trigonal SnSi$_{5}$C$_{6}$ (P3m1), N substitutional on C (site 6 of 6), 1/24 substitution by DFT-PBEsol => substitution energy -1.3 eV
orthorhombic AuCuSn$_{2}$(010) surface (Imm2), thickness t = 10.5 Å by PBE+D3(BJ) => work function 4.5 eV
trigonal Mg$_{2}$ZnO$_{3}$ (P-3m1), neutral Mg-on-Zn antisite defect, 48-atom supercell, referenced to the pure elements by SevenNet-0 (machine-learned potential) => defect formation energy -2.8 eV
orthorhombic Ta$_{2}$NbWAl$_{12}$ (Pmmm), neutral Al vacancy (site 6 of 6), 32-atom supercell, referenced to the pure elements by DFT-r2SCAN (remark: doubtful: it includes the strain energy of another functional's geometry) => defect formation energy 2.1 eV
δ′-Ti$_{2}$N, H substitutional on N, 1/10 substitution by DFT-PBE => substitution energy 3.7 eV
monoclinic ordered Ta$_{0.5}$Nb$_{0.5}$W (P2/m), Zr substitutional on Ta, 25% Zr-doped by WC => density of states within about 0.4 eV of the Fermi level 0.765 states/eV per atom
trigonal Ga$_{3}$SbAs$_{2}$ (P3m1), neutral As vacancy (site 2 of 2), 24-atom supercell, referenced to the pure elements by DFT-r2SCAN (remark: doubtful: it includes the strain energy of another functional's geometry) => defect formation energy 3.4 eV
antifluorite Na$_{2}$O(111) surface, thickness t = 12.8 Å by MACE-MPA-0 (machine-learned potential) => surface energy 0.3 J/m²
orthorhombic BiSbO$_{2}$Br$_{2}$ (Imma) by PBE+D3(BJ) => energy of formation -1.3 eV per atom
RuIr (R-3m), (11-20) surface, 5.4 Å film by revPBE (remark: doubtful: it includes the strain energy of another functional's geometry) => surface energy 2.7 J/m²
monoclinic Pb$_{3}$SnI$_{8}$ (P2/m) by PBE+D3(BJ) => lowest optical phonon at the zone centre (negative if imaginary) 19.69 cm⁻¹, mean electronic relative permittivity 6.171, long-wavelength refractive index (mean over directions) 2.484
full-Heusler TiCo$_{2}$Sn(110) surface, thickness t = 8.5 Å by MACE-MPA-0 (machine-learned potential) => surface energy 1.6 J/m²
SiC (Imm2), neutral C-on-Si antisite (site 1 of 3), 30-atom cell by DFT-PBE => mean outward shift of the defect site's first shell of neighbours -0.165 Å, largest shift of a host atom 0.426 Å
rhombohedral CeHgO$_{3}$ (R32) by DFT (LDA) => lattice constant a 5.688 Å, lattice constant c 16.08 Å
rutile HfO2 (P42/mnm), neutral H interstitial, 24-atom cell, O-rich by SevenNet-0 (machine-learned potential) => defect formation energy 1.2 eV
cubic TaSTe (F-43m) by DFT-PBE => volume 25 Å³ per atom
wurtzite MgSe (P63mc) by HSE06+D3(BJ) => computed band gap 3.7 eV [observed: MgSe (zinc blende, F-43m): band gap = 4.05 eV (300 K)]
MoAl5 (P6322), Si substituting for Al (site 2 of 3), 1 in 30 by DFT-r2SCAN => lattice constant a 4.861 Å, lattice constant c 8.813 Å, mean distance from the doped site to its 12 nearest neighbours 2.762 Å, change in volume per atom -0.482 %
rhombohedral Si$_{5}$CGe$_{4}$(11-20) surface (R3m), thickness t = 7.5 Å by DFT-PBEsol => density of states within about 0.2 eV of the Fermi level 0.260 states/eV per atom
r-BN (R3m), 2D sheet, layer count 2 by rSCAN (remark: doubtful) => electron affinity 1.0 eV [observed: BN (cubic, F-43m): electron affinity = -0.3 eV]
trigonal CdBe$_{3}$S$_{3}$Se (P3m1), Sb substitutional on S (site 1 of 3), 1/12 substitution by SevenNet-0 (machine-learned potential) => substitution energy 2.3 eV
tetragonal WMoCuAl$_{5}$ (P4/mmm) by WC => density of states within about 0.4 eV of the Fermi level 0.188 states/eV per atom
Bi2Te2Se (R-3m), sheet, 2 layers by HSE06@PBE => electron affinity 4.4 eV
TiNiS2 (Imm2), (010) surface, 16.9 Å film by DFT-r2SCAN => density of states within about 0.2 eV of the Fermi level 0.451 states/eV per atom